DFT results

formula & symmetry & case & method & remark & result \\
\hline
amorphous InGaZnO4 of low density (5.53 g/cm³) & - & In atom (with a share of the trapped electrons; neighbours O at 2.18, 2.18, 2.22, 2.28 and 2.46 Å; nearest metal Zn at 2.89 Å; 3.85 Å from the defect) at interstitial H (charge -1; as a hydroxyl; nearest metals Ga at 2.3 Å, Zn at 2.4 Å, Zn at 2.7 Å, Ga at 2.8 Å and In at 2.9 Å) & LAK on r2SCAN geometries & such values missed their lab check, which had only other elements; a learned potential made the glass; metals trap two of the electrons, and in HSE06 such forms are almost never as stable as charge +1 & ¹¹⁵In C_Q 205 MHz; EFG asymmetry parameter η 0.25 \\
clean Cu(100) & - & ordered monolayer of the alkyne C20H38 (R-C≡CH → RCC* + ½ H2, R = octadecyl), molecular coverage 5.26 nm⁻², 2 per periodic cell & optB88-vdW on rev-vdW-DF2 geometries & not checked against measurements & energy of reaction per attached molecule starting from the unfunctionalised substrate and the gas (negative if downhill) -3.03 eV \\
otherwise H-passivated (110) surface of Si & - & gain peak (mostly the Si-H stretch of SiH2 bonded to two Si) in the infrared difference spectrum (after less before, reacting groups only, field normal to the surface, 20 cm-1 line width) of the step Si2H6(g) → Si2H5* + H* (at two bonded surface atoms (bare Si and bare Si)), A$_{cell}$ = 1.3 nm² & r2SCAN+rVV10 & not checked against measurements; this method's intensities are noisy on Si and Ge, and weak ones by twofold or more; the product may have lower forms & increase in I$_{IR}$ per cell, reported as one line of the same peak amplitude 8.7 km/mol \\
SiOCH model surface of methylated a-SiO$_2$ (2.8 Si-CH$_3$/nm², 1.4 OH/nm²) & - & reaction Mo(CO)6 → Mo(CO)5* + CO, at a gas pressure of 10 Pa, in a 1.45 nm² simulation cell & transition-state theory on r2SCAN+rVV10 & this method missed its lab check on sticking probabilities; one patch of a glass that a learned potential made; the slab may have a lower form & activation energy of the reaction from the adsorbed state, from the local Arrhenius slope at 250 °C 1.37 eV; base-10 logarithm of the Arrhenius A factor for reaction from the adsorbed precursor state in s⁻¹ at 250 °C 13.6; log10 of the forward rate constant from the adsorbed state (s⁻¹) at 250 °C 0.4; log10(k_−1/s⁻¹) for the reverse step at 250 °C 9.9; log10 of the fraction of impinging molecules that react at 250 °C -11.7 \\
(CH$_3$)$_3$CN(ads) → CH$_3$C(CH$_2$)(CH$_3$)N(ads) + H(ads) on the Mo(321) surface & - & - & RPBE//rev-vdW-DF2 & - & activation energy from the adsorbed reactant 1.24 eV \\
Pca2_1 HfO$_2$ (010) slab in vacuum (5 cation layers) & - & polar c axis, bare surfaces & r2SCAN+rVV10 & not checked against measurements; it may have no barrier to the lower form; only metastable & film-center polar displacement along the bulk polar direction divided by the bulk polar displacement 71 %; magnitude of the lateral cation–anion polar displacement at the film's mid-thickness 0.216 Å; out-of-plane polar displacement of cations relative to anions at the film centre (magnitude) 0.017 Å \\
tetragonal (P42/nmc) Hf0.5Zr0.5O2 with Al on 6.25% of the cation sites and compensating vacancies on 1.56% of the O sites & - & stress-free, one quasi-random Hf15Zr15Al2O63 cell & r2SCAN & not checked against measurements; the tetragonal cell is distorted, and is tetragonal only on average; the cell is held, and may deform if free; the atoms moved further after the cell was relaxed, which leaves some stress & ε$_∞$ (mean) 4.75 \\
C$_2$H$_4$/Co(0001) adsorption system & - & - & detailed balance with unit sticking on optB88-vdW//rev-vdW-DF2 & the same calculation in rev-vdW-DF2 missed its lab check on binding energies & log10 of the desorption rate constant in s⁻¹ at 200 °C 5.7; log10 of the desorption rate constant in s⁻¹ at 300 °C 7.6; log10 of the desorption rate constant in s⁻¹ at 400 °C 8.9 \\
gaseous GaI & - & name: gallium monoiodide & CCSD(T)//ωB97X-D3(BJ) & - & IP_vert 9.04 eV \\
fluorine substituting for oxygen in amorphous gallium zinc oxide with Ga:Zn = 2:1 & - & relative to half a molecule each of F$_2$ and O$_2$, electron chemical potential at the CBM, O site with original nearest neighbours Ga at 1.85, 1.92 Å and Zn at 2.20, 2.24 Å & HSE06 & a learned potential made the glass; not checked against measurements; one site in one model; may include the glass's own relaxation & E^f (q = +1) -0.13 eV \\
gas-phase ion-pair formation e⁻ + RuCpMe(CO)2 → RuCp(CO)2⁺ + CH3⁻ + e⁻ & - & - & ωB97M-V//ωB97X-D3(BJ) & not checked against measurements & thermochemical threshold E$_{th}$(0 K) 9.06 eV \\
reaction RuCp2* + H* → Ru(Cp)* + CpH* on Ru(0001) & - & - & r2SCAN+rVV10//rev-vdW-DF2 & the same calculation in rev-vdW-DF2 missed its lab check; the path may rise further; only an estimate, as no saddle converged & energy barrier measured from the isolated adsorbed reactants 1.07 eV \\
bare RuAl(110) & - & surface Ru atom (bonded to 6 Al and 4 Ru, and to S of the adsorbate; 0.1 Å above the adsorbate-free surface's top heavy atom; one of 2 alike) beside intact adsorbed SO2, coverage 1.00 per nm² & r2SCAN+rVV10 & - & distance from Ru to its nearest bonded Al neighbour 2.53 Å; distance from Ru to its farthest bonded Al neighbor 2.75 Å; Ru-Ru bond length (min) 2.90 Å; upper end of the Ru–Ru bond-length range 3.02 Å; r(Ru_surf–S_ads) 2.24 Å \\
Si$_{0.5}$Ge$_{0.5}$(100)-(2×1), with one H on each dimer atom & - & etch step (*Ge)2(*GeH)SiF + HF(g) + H2O(g) → (*Ge)2SiF2 + *GeH2 + H2O(g) (HF breaking the Si-Ge dimer bond, with H2O as the proton's relay), Si site, starting bonds (Å): F 1.61, Ge 2.38, Ge 2.39, Ge 2.45, cell 1.22 nm² & RPBE//r2SCAN+rVV10 & r2SCAN+rVV10 missed its lab check on barriers; a higher saddle may lie on the way; a lower path may exist; one random arrangement of the alloy; the saddle covers only a later part of the step; the saddle covers only part of the step & E$_{TS}$ − E$_{products}$(ads) 1.73 eV \\
atomic I adsorbed on Mo/N-terminated β-Mo2N(001) & - & - & optB88-vdW//rev-vdW-DF2 & the same calculation in rev-vdW-DF2 missed its lab check on binding energies & adsorption Gibbs free energy ΔG$_{ads}$(T, p) at T = 200 °C and p = 10 Pa, harmonic approximation -2.80 eV; adsorption Gibbs free energy ΔG$_{ads}$(T, p) at T = 300 °C and p = 10 Pa, harmonic approximation -2.60 eV; adsorption Gibbs free energy ΔG$_{ads}$(T, p) at T = 400 °C and p = 10 Pa, harmonic approximation -2.39 eV \\
hexagonal GeO$_2$ & - & substitutional Al on the Ge site, most stable geometry for each charge state & HSEsol & not checked against measurements & relaxation volume ΔV$_{rel}$ of the +1 charge state, Fermi energy at the valence band edge 2.9 Å3; relaxation volume for q = +1, E$_F$ at the CBM 10.0 Å3 \\
conversion of SiH$_2$F$_2$ and H$_2$O$_2$ to H$_2$O and SiHF$_2$(OH) in an aqueous medium & - & non-ionized species at 1 mol·L⁻¹ in pure water, solvent not modeled explicitly & DLPNO-CCSD(T)/CBS//B3LYP-D4 plus ωB97M-V/SMD solvation & checked against only a few measurements & Gibbs free energy of reaction at 25 °C -465.8 kJ/mol \\
α-Al$_2$O$_3$ & R-3c, rhombohedral & complex of an Al vacancy defect and substitutional C on the Al site, charge +1, spin 3/2, about C1 symmetry, nucleus: O with 4 Al at 1.86 to 2.04 Å, 6.26 Å from the atom with the most spin & HSE06 & a state with opposed spins is lower; the ground state is unsure & local p-channel spin population (PAW-sphere projection) 0.120 electrons \\
clean W(110) & - & reaction Hf(MeCp)2Me(OMe) → C14H19HfO* + H* (by C-H scission; Hf(MeCp)2Me(OMe) = methoxo(methyl)bis(methylcyclopentadienyl)hafnium) at a full inhibitor layer of trimethoxy(propyl)silane (bound by Si(nPr)(OMe)3 → SiC5H13O2* + CH2O* + ½ H2; 2.0 per nm²), at a gas pressure of 10 Pa, in a 1.48 nm² simulation cell & transition-state theory on r2SCAN+rVV10 & not checked against measurements; the reference layer relaxed to a lower form; with estimated vibrations & activation energy of the reaction from the adsorbed state, from the local Arrhenius slope at 250 °C 1.71 eV; base-10 logarithm of the Arrhenius A factor for reaction from the adsorbed precursor state in s⁻¹ at 250 °C 10.7; log10 of the forward rate constant from the adsorbed state (s⁻¹) at 250 °C -5.8; log10 of the fraction of impinging molecules that react at 250 °C -14.9 \\
hexagonal Al3 Y1 & P6$_3$/mmc, hexagonal & Al vacancy defect & r2SCAN + dilute-defect thermodynamics with r2SCAN vibrations & this method missed its lab check on diffusion in compounds & log10 c$_{eq}$ (per lattice site) at 400 °C, stoichiometric composition -11.2; log₁₀ of the thermal-equilibrium defect concentration per lattice site at 400 °C for an 0.2 at.% Al excess -13.4; log₁₀ of the thermal-equilibrium defect concentration per lattice site at 400 °C for an 0.2 at.% Y excess -6.9 \\
bare C54-phase TiSi$_2$(001) & - & reaction [C2H5O]* + MoO2Cl2 → Cl* + [C2H5O]MoO2Cl at a full inhibitor layer of ethanol (bound by EtOH → C2H5O* + H*; 5.1 per nm²), at a gas pressure of 10 Pa, in a 1.57 nm² simulation cell & transition-state theory on optB88-vdW//r2SCAN+rVV10 & not checked against measurements; from a constrained structure, not a true saddle; other bonds change too; the slab has a lower form; the top may be a constrained point on the way into the layer; with estimated vibrations & log10(k_−1/s⁻¹) for the reverse step at 400 °C 8.5 \\
amorphous oxide with a metal composition of In:Ga:Zn = 4:2:3 & - & O atom (bonded to 3 In at 2.12 to 2.21 Å), defect-free quenched configuration #5 & HSE06 on r2SCAN geometries & such values missed their lab check; a learned potential made the glass & nuclear quadrupole coupling constant C_Q of ¹⁷O 3.94 MHz \\
atomically smooth, adsorbate-free Si-terminated IrSi(101) with the MnP structure & - & cut with its top layer 0.52 Å above the next (Si) layer, termination variant 1, primitive surface cell & r2SCAN & - & relative change of the spacing between the first and second atomic layers on relaxation -16.6 % \\
zinc-blende GaP & F-43m & vacancy of P, charge -2, spin 1/2, about C2 symmetry, nucleus: Ga with 4 P at 2.37 to 2.39 Å, 4.26 Å from the atom with the most spin, mean of 2 alike & r2SCAN on HSE06 geometries & this charge is never the stable one & ∫(ρ↑ − ρ↓) dV over the atom's Voronoi cell 0.028 electrons \\
SiH$_3$SiH on the Ru/Si-terminated CsCl-type RuSi(110) surface & - & - & optB88-vdW//rev-vdW-DF2 & the same calculation in rev-vdW-DF2 missed its lab check; a bond is so stretched that an adsorbate may be little more than its pieces & formation energy (reference species: SiH$_4$(g), H$_2$(g)) -1.64 eV \\
initially clean TiN(100) with 5.6 nm⁻² of N replaced, each by 2 O & - & A = 0.71 nm² per surface cell & rev-vdW-DF2//r2SCAN+rVV10 & a rebuilt layer, which a real surface needn't reach & work function (WF) 4.64 eV; ΔΦ relative to the unmodified surface 1.46 eV \\
clean Ir(111) & - & S atom (bonded to 3 Ir of the surface) of reacted COS (split into CO (on Ir) and S (on Ir)), at a coverage of 0.98/nm² & PBEsol ΔSCF on r2SCAN+rVV10 geometries & not checked against measurements; other products may be lower & ΔBE(S 2p3/2) vs. S bonded to C in COS(g) (adsorbate-free surface work function Φ added) -2.89 eV \\
CdI2-type VI$_2$ & - & - & RPBE//rev-vdW-DF2 & not checked against measurements; open d shells are described poorly without a U & enthalpy of formation (from solid V and I₂ gas) -0.52 eV per atom \\
amorphous In-Ga oxide (In:Ga = 1:1) & - & O atom (bonded to 2 In and 1 Ga; to 3 In and 1 Ga without the defect; 2.21 Å from the defect) at interstitial H (charge +1; as a hydroxyl; nearest metals In at 2.6 Å, In at 2.7 Å, In at 2.7 Å, In at 3.0 Å and Ga at 3.0 Å) & LAK on r2SCAN geometries & such values missed their lab check; a learned potential made the glass; includes a lasting rearrangement of the glass & nuclear quadrupole coupling constant C_Q of ¹⁷O 3.89 MHz \\
beta-Ga$_2$O$_3$ & C2/m, monoclinic & complex of a Ga vacancy defect and substitutional In on the Ga site, most stable geometry for each charge state & DD-r2SCAN & the supercell may bias an open shell's anisotropy; not checked against measurements & lowest principal value of the force dipole tensor at defect charge q = -1, Fermi level at the top of the valence band (positive when it dilates the crystal) 1.0 eV; intermediate principal component of the defect elastic dipole in charge state -1, Fermi energy at the valence-band maximum, positive for a defect that expands the host 7.4 eV; maximum eigenvalue of the elastic dipole tensor P$_{ij}$ for q = -1 and E$_F$ = E$_{VBM}$ (positive = expansive) 13.0 eV \\
amorphous In-Zn-O with In:Zn = 1:1 & - & In atom (with a share of the trapped electrons; neighbours O at 2.11, 2.26 and 2.28 Å; nearest metal In at 3.06 Å; 1.67 Å from the defect) at an O vacancy (charge 0; the missing O was bonded to 4 In; nearest metals In at 1.7 Å, In at 2.2 Å, In at 2.3 Å, In at 2.6 Å and Zn at 3.1 Å) & r2SCAN ΔSCF & not checked against measurements; a learned potential made the glass; includes a lasting rearrangement of the glass & XPS chemical shift ΔE$_b$ of the In 3d level relative to its mean in the defect-free film -0.07 eV \\
N4 Si3 & - & N primary knock-on atom (PKA), β-Si$_3$N$_4$ structure type, one 15.7 eV recoil event along [-0.17 -0.01 0.19 -1] from a site on a threefold rotation axis with 3-fold silicon coordination, directed 70° away from a bonded neighbour, nitrogen atom 3.8 Å ahead lying 1.2 Å off the initial line of flight, 182-atom supercell at 0 K & r2SCAN molecular dynamics & - & kinetic energy of the primary knock-on atom at 26.3 fs 0.54 eV; kinetic energy of the primary knock-on atom at 38.69 fs 0.32 eV; kinetic energy of the primary knock-on atom at 59.15 fs 0.60 eV; kinetic energy of the primary knock-on atom at 87.85 fs 0.05 eV; kinetic energy of the primary knock-on atom at 129.96 fs 0.38 eV; kinetic energy of the primary knock-on atom at 196.62 fs 0.02 eV \\